DFT results

MoOI2 surface species on a Mo3Si(110) slab with silicon termination by rev-vdW-DF2 (remark: this method missed its lab check on binding energies) -> ΔG_ads (harmonic approximation, 200 °C, 10 Pa) -3.20 eV, ΔG_ads (harmonic approximation, 300 °C, 10 Pa) -2.89 eV, ΔG_ads (harmonic approximation, 400 °C, 10 Pa) -2.58 eV
CH3NCH2 adsorbed on N/Ti-terminated TiN(100) by r2SCAN+rVV10//rev-vdW-DF2 (remark: the same calculation in rev-vdW-DF2 missed its lab check on binding energies) -> ΔG_ads (harmonic approximation, 200 °C, 10 Pa) 0.09 eV, ΔG_ads (harmonic approximation, 300 °C, 10 Pa) 0.34 eV, ΔG_ads (harmonic approximation, 400 °C, 10 Pa) 0.59 eV
SiCl3CH3 adsorbed on Si-terminated PtSi(011) (axes b < a < c) by rev-vdW-DF2 (remark: this method missed its lab check on binding energies) -> ΔG_ads (harmonic approximation, 200 °C, 10 Pa) 0.80 eV, ΔG_ads (harmonic approximation, 300 °C, 10 Pa) 1.04 eV, ΔG_ads (harmonic approximation, 400 °C, 10 Pa) 1.27 eV
Cu(hfac)(vtms) adsorbed on Cu(111), hfac: hexafluoroacetylacetonate, vtms: vinyltrimethylsilane, SiC5H12 by r2SCAN+rVV10//rev-vdW-DF2 (remark: the same calculation in rev-vdW-DF2 missed its lab check on binding energies) -> ΔG_ads (harmonic approximation, 200 °C, 10 Pa) -0.33 eV, ΔG_ads (harmonic approximation, 300 °C, 10 Pa) -0.06 eV, ΔG_ads (harmonic approximation, 400 °C, 10 Pa) 0.22 eV
AlBr2I surface species on an Al3Ti(110) slab with aluminum termination by rev-vdW-DF2 (remark: this method missed its lab check on binding energies) -> ΔG_ads (harmonic approximation, 200 °C, 10 Pa) -0.92 eV, ΔG_ads (harmonic approximation, 300 °C, 10 Pa) -0.65 eV, ΔG_ads (harmonic approximation, 400 °C, 10 Pa) -0.38 eV
CH3* on Al-terminated θ-CuAl2(001) by optB88-vdW//rev-vdW-DF2 (remark: the same calculation in rev-vdW-DF2 missed its lab check on binding energies) -> ΔG_ads (harmonic approximation, 200 °C, 10 Pa) -1.14 eV, ΔG_ads (harmonic approximation, 300 °C, 10 Pa) -0.92 eV, ΔG_ads (harmonic approximation, 400 °C, 10 Pa) -0.70 eV
PH3 adsorbed on Co/Si-terminated CoSi2(110) by rev-vdW-DF2 (remark: this method missed its lab check on binding energies) -> ΔG_ads (harmonic approximation, 200 °C, 10 Pa) -0.19 eV, ΔG_ads (harmonic approximation, 300 °C, 10 Pa) 0.04 eV, ΔG_ads (harmonic approximation, 400 °C, 10 Pa) 0.27 eV
BH2F adsorbate on Ir(211) by rev-vdW-DF2 (remark: this method missed its lab check on binding energies; a bond is so stretched that an adsorbate may be little more than its pieces; some starts fell apart, so it may be short-lived) -> ΔG_ads (harmonic approximation, 200 °C, 10 Pa) -0.15 eV, ΔG_ads (harmonic approximation, 300 °C, 10 Pa) 0.10 eV, ΔG_ads (harmonic approximation, 400 °C, 10 Pa) 0.34 eV